Computed values

compound & space group & case & method & remark & result \\
\hline
W3Al8 & C2/m & - & EV93 & - & density of states within about 0.4 eV of the Fermi energy 0.208 states/eV per atom \\
Y3ZrAs4 & Cmmm & - & MS0 & - & density of states within about 0.4 eV of the Fermi energy 0.245 states/eV per atom \\
δ-Al3Ni2 & P-3m1 & Sc substituting for Al (6-fold site), 1 in 18 & HSE06 & - & density of states within about 0.4 eV of the Fermi energy 0.235 states/eV per atom \\
Sn8Ge7Si & P1 & Al on the Sn site (site 3 of 8), on 1 of 16 sublattice sites & vdW-DF-cx & doubtful: it includes the strain energy of another functional's geometry & ΔE_sub -0.09 eV \\
HgZnSSe & Pm & (010) surface, 18.1 Å film & vdW-DF2 & doubtful: it includes the strain energy of another functional's geometry & E_surf 0.22 J m⁻² \\
In3AlSbP2As & Ima2 & - & HSE06 & - & calculated electronic band gap 0.69 eV \\
M-type GdTaO4 & C2/c & F substituting for O (4-fold site), 6.25% F & r2SCAN & doubtful: the run may have ended in a false, metastable or unconverged electronic or spin state & net spin magnetization integrated over the cell 27 Bohr magnetons \\
Li6FeCl8 Suzuki phase & - & Br on the Cl site (6-fold site), 12.5% Br substitution & PBEsol+U+SOC & doubtful: the average over energy may be far from the value at the Fermi level itself, and can even change the other way & density of states within about 0.4 eV of the Fermi energy 0.187 states/eV per atom \\
(11-20) Ba3Au surface & R-3m & 6.9 Å thick film & HSE06 & doubtful: it includes the strain energy of another functional's geometry & E_surf 0.36 J m⁻² \\
Tl2HSBr & P21/m & - & r2SCAN & - & E_f -0.62 eV atom⁻¹ \\
Y2Pt6Si & C2/m & (100) surface, 9.3 Å film & vdW-DF3-opt1 & - & work function Φ 4.38 eV \\
BeHg4Te5 & Cm & - & PBEsol & - & reflectivity R(λ = 589 nm) 38.43 %; index of refraction at 589 nm 3.338; optical constant k at λ = 589 nm 1.693; index of refraction at 193 nm 1.153; optical constant k at λ = 193 nm 2.186 \\
Sr2HfTiO6 & C2/m & In on the Ti site, on 1 of 4 sublattice sites & r2SCAN & - & net spin magnetization integrated over the cell 1 Bohr magnetons; maximum spin magnetic moment on a single atom 0.109 Bohr magnetons \\
Sr2PtZn3Ga4 & P-4m2 & neutral Ga vacancy (site 3 of 3), relative to the pure elements, supercell of 30 atoms & PBEsol & - & formation enthalpy 1.29 eV \\
V2W & I4/mmm & neutral vanadium vacancy, 27 atoms/cell & PBEsol & - & density of states within about 0.4 eV of the Fermi energy 1.215 states/eV per atom \\
(001) IrPt8 surface & I4/mmm & 7.8 Å thick film & r2SCAN & - & E_surf 2.10 J m⁻² \\
TaVSi2As2 & P4mm & neutral Ta on the As site (next to 4 As, 4 Ta and 1 V), 24 atoms/cell & r2SCAN & - & density of states within about 0.4 eV of the Fermi energy 0.292 states/eV per atom \\
UAu2 & P6/mmm & (10-10) surface, 4.1 Å film & GAM & not the ground state & density of states within about 0.2 eV of the Fermi energy 1.590 states/eV per atom; near-EF spin polarization 85.22 %; maximum spin magnetic moment on a single atom 3.518 Bohr magnetons \\
LaCoGeN & P4/nmm & - & HSEsol & - & density of states within about 0.4 eV of the Fermi energy 0.300 states/eV per atom \\
Ca4Au5Si3 & Cm & Ge on the Si site (site 3 of 3), on 1 of 9 sublattice sites & PET-OMat-S (machine-learned potential) & - & ΔE_sub -0.13 eV \\
(010) WMo surface & Cmme & 4.5 Å thick film & PBEsol & - & E_surf 3.21 J m⁻² \\
SrCa3Zn2 & P4mm & Al on the Zn site (next to 4 Ca and 4 Sr), on 1 of 8 sublattice sites & PET-OMat-S (machine-learned potential) & - & ΔE_sub 0.12 eV \\
CdGa2GeN4 & I-42m & - & PBEsol & - & elastic modulus C33 225.9 GPa; elastic modulus C44 125.6 GPa; highest phonon frequency at q = 0 for the cell used in the calculation 707.7 cm^-1; VRH Poisson's ratio 0.285; polycrystalline P-wave velocity 6.688 km s⁻¹; speed of sound (shear waves, polycrystal) 3.669 km s⁻¹ \\
(100) Mg3Ag3Zn2 surface & Immm & 8.3 Å thick film & PBEsol & - & E_surf 1.11 J m⁻² \\
Ag6Al & R-3 & - & PBEsol & - & calculated electronic band gap 0.00 eV \\
TaV2Ni6Zn3 & Cmmm & - & PBEsol+DMFT & - & calculated electronic band gap 0.00 eV \\
TaH2 & - & (111) thin film, ca. 10 Å thick, outermost hydrogen exchanged for oxygen & MS-B86bl & - & density of states within about 0.2 eV of the Fermi energy 0.423 states/eV per atom \\
MgAg2SiSe4 & I-42m & - & PBEsol & - & K0 57 GPa \\
stannite Cu2ZnGeSe4 & - & Sb on the Se site, on 1 of 16 sublattice sites & HSE06 & - & calculated gap between the highest occupied and lowest unoccupied levels 0.000 eV \\
KAs4O6Br & P6/mmm & neutral Br interstitial, 36 atoms/cell & HSE06 & - & displacement d_max of the most displaced host atom 1.269 Å \\
CuAgB2C8N8 & F-43m & - & WC & doubtful: it includes the strain energy of another functional's geometry & E_f 0.32 eV atom⁻¹ \\
TiMnAl2 & P4/mmm & Re on the Mn site, on 1 of 8 sublattice sites & PBEsol+DMFT & - & largest long-lived d-shell local moment in the paramagnetic state 2.604 Bohr magnetons; largest unscreened (instantaneous) d-shell local moment 2.965 Bohr magnetons \\